First-principles data

Crystal; Space group; Case; Theory; Heat of solution of Zn [eV]; Heat of solution of Zn at saturation [eV]; Change of volume by one atom of Zn [Å³]
TaVB3; Cmcm; single zinc impurity atom; r2SCAN; 1.53; 1.53; 1.7